DFT results

LDA run on Ti2Ge (P-62m), (10-10) surface, 6.0 Å film (remark: doubtful: it includes the strain energy of another functional's geometry) finished: surface energy per unit area = 2.60 J/m²
LAK run on Hf4Zr2AlAs2 (Amm2, no. 38) finished: DOS within ~0.4 eV of E_F = 0.326 states/eV per atom
LDA run on (110)-oriented ScSbSe surface (P4/nmm, no. 129), 10.7 Å film finished: DOS within ~0.2 eV of E_F = 0.470 states/eV per atom
OFR2 run on CaCu2O3 (Pmmn, no. 59) finished: DOS within ~0.4 eV of E_F = 0.279 states/eV per atom